Calculated properties

ScInN2 in P4/mmm
functional: GGA-PBE
elastic constant C33: 276.0 GPa
elastic constant C44: 125.7 GPa

SnMo3S8 in P-6m2
functional: GFN1-xTB (tight binding)
remark: doubtful: it relaxed to a cell whose proportions differ from the given one's by over 8%
elastic constant C33: 99.02 GPa
elastic constant C44: 2.05 GPa
Poisson's ratio (Hill average): 0.355

KBa4Bi3O in I4/mcm, in the unit cell of KBa4Sb3O
functional: GGA-PBE
elastic constant C33: 48.27 GPa
elastic constant C44: 19.12 GPa
Poisson's ratio (Hill average): 0.249
longitudinal speed of sound in a polycrystal: 2.906 km/s
transverse speed of sound in a polycrystal: 1.680 km/s
elastic Debye temperature: 166.5 K

HfSn2O6 in I4/mmm
functional: GGA-PBEsol
elastic constant C33: 531.9 GPa
elastic constant C44: 20.11 GPa

GaAlN2 in P3m1
functional: GGA-PBEsol
elastic constant C33: 382.9 GPa
elastic constant C44: 97.50 GPa
Poisson's ratio (Hill average): 0.259
Vickers hardness (empirical estimate): 17.05 GPa
longitudinal speed of sound in a polycrystal: 8.551 km/s
transverse speed of sound in a polycrystal: 4.880 km/s

CdZnTe2 in P-4m2
functional: r²SCAN
elastic constant C33: 62.58 GPa
elastic constant C44: 25.56 GPa
Poisson's ratio (Hill average): 0.314
longitudinal speed of sound in a polycrystal: 3.509 km/s
transverse speed of sound in a polycrystal: 1.826 km/s
elastic Debye temperature: 192.5 K

Sn3N4 in P31c
functional: GGA-PBEsol
elastic constant C33: 184.7 GPa
elastic constant C44: 42.38 GPa

InAl2As3 in P3m1
functional: GGA-PBEsol
elastic constant C33: 128.3 GPa
elastic constant C44: 30.07 GPa
Poisson's ratio (Hill average): 0.278
Vickers hardness (empirical estimate): 5.201 GPa
longitudinal speed of sound in a polycrystal: 5.029 km/s
transverse speed of sound in a polycrystal: 2.789 km/s

hexagonal delafossite CuScO2
functional: DFT-LDA
elastic constant C33: 425.6 GPa
elastic constant C44: 18.47 GPa
Poisson's ratio (Hill average): 0.366

CoAl5 in R-3c
functional: GGA-PBEsol
elastic constant C33: 153.8 GPa
elastic constant C44: 8.29 GPa

HgZnS2 in R3m, on the lattice of CdZnS2
functional: GGA-PBE
elastic constant C33: 112.6 GPa
elastic constant C44: 19.43 GPa
Poisson's ratio (Hill average): 0.347
longitudinal speed of sound in a polycrystal: 3.902 km/s
transverse speed of sound in a polycrystal: 1.889 km/s
elastic Debye temperature: 221.6 K

wurtzite AlAs
functional: revPBE
elastic constant C33: 137.6 GPa
elastic constant C44: 32.29 GPa

In2GaAlO6 in P-6m2
functional: GGA-PBEsol
elastic constant C33: 298.1 GPa
elastic constant C44: 101.9 GPa
Poisson's ratio (Hill average): 0.310
longitudinal speed of sound in a polycrystal: 6.970 km/s
transverse speed of sound in a polycrystal: 3.655 km/s
elastic Debye temperature: 543.1 K

Be3ZnO4 in I-42m
functional: r²SCAN+rVV10
elastic constant C33: 277.1 GPa
elastic constant C44: 156.8 GPa
Poisson's ratio (Hill average): 0.264
longitudinal speed of sound in a polycrystal: 9.317 km/s
transverse speed of sound in a polycrystal: 5.274 km/s
elastic Debye temperature: 877.7 K

GeS in R3m
functional: RPBE
remark: doubtful: it relaxed to a cell whose proportions differ from the given one's by over 8%
elastic constant C33: 10.34 GPa
elastic constant C44: 21.19 GPa
Poisson's ratio (Hill average): 0.217
longitudinal speed of sound in a polycrystal: 3.227 km/s
transverse speed of sound in a polycrystal: 1.940 km/s
elastic Debye temperature: 225.7 K

NaAgF2 in P4/mmm
functional: GGA-PBEsol
elastic constant C33: 102.9 GPa
elastic constant C44: 12.93 GPa
Poisson's ratio (Hill average): 0.388
longitudinal speed of sound in a polycrystal: 4.042 km/s
transverse speed of sound in a polycrystal: 1.728 km/s
elastic Debye temperature: 241.8 K

CsKCl2 in R-3m, at 2 gigapascals
functional: GGA-PBE
elastic constant C33: 30.05 GPa
elastic constant C44: 16.71 GPa
Poisson's ratio (Hill average): 0.327
longitudinal speed of sound in a polycrystal: 3.457 km/s
transverse speed of sound in a polycrystal: 1.752 km/s
elastic Debye temperature: 179.2 K

Al2SeS in P3m1
functional: PBE+D3(BJ)
elastic constant C33: 36.29 GPa
elastic constant C44: 9.27 GPa

2H-SiC in P63mc
functional: GGA-PBEsol
elastic constant C33: 545.4 GPa
elastic constant C44: 150.2 GPa
Poisson's ratio (Hill average): 0.175
Vickers hardness (empirical estimate): 27.89 GPa
longitudinal speed of sound in a polycrystal: 12.07 km/s
transverse speed of sound in a polycrystal: 7.574 km/s
experimental value: SiC (phase not stated): longitudinal speed of sound = 13.06 km/s, transverse speed of sound = 7485 m/s (ceramic); SiC (α (mainly 6H), P63mc): Poisson's ratio = 0.16 (ceramic, hot-pressed, Al-based sintering aid, ultrasonic wave speeds); SiC (α, P63mc): Vickers hardness = 24 GPa (298 K, approximate value, micro Vickers indentation)

Ge2SnTiO6 in P4/mmm
functional: GGA-PBE
elastic constant C33: 287.3 GPa
elastic constant C44: 63.85 GPa

Sr2SnMnO6 in P-3m1
functional: GGA-PBEsol
remark: not the ground state
elastic constant C33: 246.2 GPa
elastic constant C44: 8.19 GPa
largest spin moment on one atom: 2.391 μB
Poisson's ratio (Hill average): 0.323

HfO2 in P42/nmc
functional: AM05
elastic constant C33: 345.2 GPa
elastic constant C44: 27.64 GPa
Poisson's ratio (Hill average): 0.342
experimental value: HfO2 (phase not stated): Poisson's ratio = 0.2

trigonal Se in P3221
functional: r²SCAN
remark: doubtful: it relaxed to a cell whose proportions differ from the given one's by over 8%
elastic constant C33: 80.80 GPa
elastic constant C44: 14.27 GPa
Poisson's ratio (Hill average): 0.270
longitudinal speed of sound in a polycrystal: 2.336 km/s
transverse speed of sound in a polycrystal: 1.311 km/s
elastic Debye temperature: 141.3 K
experimental value: C33 = 74.1 GPa (hexagonal, single crystal, 300 K), C44 = 14.9 GPa (hexagonal, single crystal, 300 K), Poisson's ratio = 0.27 (trigonal, isotropic value calculated from elastic data), longitudinal speed of sound = 3350 m/s (293 K), Debye temperature = 150 K (hexagonal); Se (amorphous): transverse speed of sound = 0.96 km/s (290 K)

rhombohedral NaNbO3 in R3c
functional: GGA-PBEsol
elastic constant C33: 199.3 GPa
elastic constant C44: 40.94 GPa
Poisson's ratio (Hill average): 0.303
longitudinal speed of sound in a polycrystal: 6.380 km/s
transverse speed of sound in a polycrystal: 3.390 km/s
elastic Debye temperature: 493.6 K